With scalar-relativistic ωB97M-V, we obtain for an isolated pair of neutral F and Tl atoms (lowest electronic state found, classical scattering by the repulsive part of the potential, by centre-of-mass energy) (remark: not checked against measurements) a momentum-transport cross section for collisions at 100 eV of 3.47 Å², a momentum-transport cross section for collisions at 300 eV of 2.10 Å², a momentum-transport cross section for collisions at 1000 eV of 1.08 Å² and a momentum-transport cross section for collisions at 3000 eV of 0.528 Å².
Calculations on an isolated pair of neutral Ne and Al atoms (lowest electronic state found, classical scattering by the repulsive part of the potential, by centre-of-mass energy) with scalar-relativistic ωB97M-V (remark: not checked against measurements) yield a momentum-transport cross section for collisions at 100 eV of 2.23 Å², a momentum-transport cross section for collisions at 300 eV of 1.23 Å², a momentum-transport cross section for collisions at 1000 eV of 0.492 Å² and a momentum-transport cross section for collisions at 3000 eV of 0.196 Å².
Calculations on an isolated neutral Cl–Cd atom pair (energies in the center-of-mass system, classical scattering by the repulsive branch of the lowest state identified) with scalar-relativistic MP2 (remark: not checked against measurements) yield a momentum-transport cross section for collisions at 100 eV of 4.01 Å², a momentum-transport cross section for collisions at 300 eV of 2.44 Å² and a momentum-transport cross section for collisions at 1000 eV of 1.31 Å².
Calculations on an isolated neutral Mg–Co atom pair (energies in the center-of-mass system, classical scattering by the repulsive branch of the lowest state identified) with scalar-relativistic PBE0 (remark: not checked against measurements) yield a momentum-transport cross section for collisions at 100 eV of 2.78 Å², a momentum-transport cross section for collisions at 300 eV of 1.63 Å², a momentum-transport cross section for collisions at 1000 eV of 0.763 Å² and a momentum-transport cross section for collisions at 3000 eV of 0.351 Å².
Calculations on an isolated neutral C–Ba atom pair (energies in the center-of-mass system, classical scattering by the repulsive branch of the lowest state identified) with scalar-relativistic CCSD(T) (remark: not checked against measurements) yield a momentum-transport cross section for collisions at 100 eV of 3.05 Å², a momentum-transport cross section for collisions at 300 eV of 1.74 Å², a momentum-transport cross section for collisions at 1000 eV of 0.811 Å² and a momentum-transport cross section for collisions at 3000 eV of 0.353 Å².
With scalar-relativistic Hartree-Fock, we obtain for an isolated neutral Be–Pb atom pair (energies in the center-of-mass system, classical scattering by the repulsive branch of the lowest state identified) (remark: not checked against measurements) a momentum-transport cross section for collisions at 100 eV of 2.79 Å², a momentum-transport cross section for collisions at 300 eV of 1.54 Å², a momentum-transport cross section for collisions at 1000 eV of 0.700 Å² and a momentum-transport cross section for collisions at 3000 eV of 0.304 Å².
Calculations on an isolated neutral Br–Os atom pair (energies in the center-of-mass system, classical scattering by the repulsive branch of the lowest state identified) with scalar-relativistic CCSD(T) (remark: not checked against measurements) yield a momentum-transport cross section for collisions at 100 eV of 4.86 Å², a momentum-transport cross section for collisions at 300 eV of 3.18 Å², a momentum-transport cross section for collisions at 1000 eV of 1.80 Å² and a momentum-transport cross section for collisions at 3000 eV of 0.997 Å².
With scalar-relativistic r²SCAN, we obtain for an isolated neutral Li–S atom pair (energies in the center-of-mass system, classical scattering by the repulsive branch of the lowest state identified) (remark: not checked against measurements) a momentum-transport cross section for collisions at 100 eV of 1.39 Å², a momentum-transport cross section for collisions at 300 eV of 0.672 Å², a momentum-transport cross section for collisions at 1000 eV of 0.247 Å² and a momentum-transport cross section for collisions at 3000 eV of 0.0761 Å².
Calculations on an isolated neutral Na–Cs atom pair (energies in the center-of-mass system, classical scattering by the repulsive branch of the lowest state identified) with scalar-relativistic r²SCAN (remark: not checked against measurements; the basis may hold a barely bound electron too tightly) yield a momentum-transport cross section for collisions at 3000 eV of 0.528 Å².
With scalar-relativistic MP2, we obtain for an isolated neutral C–Ne atom pair (energies in the center-of-mass system, classical scattering by the repulsive branch of the lowest state identified) (remark: not checked against measurements) a momentum-transport cross section for collisions at 100 eV of 1.35 Å², a momentum-transport cross section for collisions at 300 eV of 0.719 Å², a momentum-transport cross section for collisions at 1000 eV of 0.288 Å² and a momentum-transport cross section for collisions at 3000 eV of 0.0954 Å².
With scalar-relativistic MP2, we obtain for an isolated neutral Zr–Xe atom pair (energies in the center-of-mass system, classical scattering by the repulsive branch of the lowest state identified) (remark: not checked against measurements) a momentum-transport cross section for collisions at 100 eV of 5.96 Å², a momentum-transport cross section for collisions at 300 eV of 3.64 Å², a momentum-transport cross section for collisions at 1000 eV of 1.93 Å² and a momentum-transport cross section for collisions at 3000 eV of 1.03 Å².
With scalar-relativistic MP2, we obtain for the Os + Os system (two neutral atoms in free space) (energies in the center-of-mass system, classical scattering by the repulsive branch of the lowest state identified) (remark: not checked against measurements; far from CCSD(T), as second order isn't enough) a momentum-transport cross section for collisions at 100 eV of 5.13 Å².
With scalar-relativistic PBE0, we obtain for an isolated neutral S–Y atom pair (energies in the center-of-mass system, classical scattering by the repulsive branch of the lowest state identified) (remark: not checked against measurements) a momentum-transport cross section for collisions at 100 eV of 4.02 Å², a momentum-transport cross section for collisions at 300 eV of 2.40 Å², a momentum-transport cross section for collisions at 1000 eV of 1.15 Å² and a momentum-transport cross section for collisions at 3000 eV of 0.549 Å².
Calculations on an isolated pair of neutral He and Ag atoms (lowest electronic state found, classical scattering by the repulsive part of the potential, by centre-of-mass energy) with scalar-relativistic CCSD(T) (remark: not checked against measurements) yield a momentum-transport cross section for collisions at 100 eV of 1.57 Å², a momentum-transport cross section for collisions at 300 eV of 0.803 Å², a momentum-transport cross section for collisions at 1000 eV of 0.341 Å² and a momentum-transport cross section for collisions at 3000 eV of 0.124 Å².
With scalar-relativistic CCSD(T), we obtain for an isolated pair of neutral He and Cd atoms (lowest electronic state found, classical scattering by the repulsive part of the potential, by centre-of-mass energy) (remark: not checked against measurements) a momentum-transport cross section for collisions at 100 eV of 1.68 Å², a momentum-transport cross section for collisions at 300 eV of 0.830 Å², a momentum-transport cross section for collisions at 1000 eV of 0.347 Å² and a momentum-transport cross section for collisions at 3000 eV of 0.127 Å².
With scalar-relativistic Hartree-Fock, we obtain for an isolated neutral Zn–Sb atom pair (energies in the center-of-mass system, classical scattering by the repulsive branch of the lowest state identified) (remark: not checked against measurements) a momentum-transport cross section for collisions at 100 eV of 4.48 Å², a momentum-transport cross section for collisions at 300 eV of 2.87 Å², a momentum-transport cross section for collisions at 1000 eV of 1.59 Å² and a momentum-transport cross section for collisions at 3000 eV of 0.833 Å².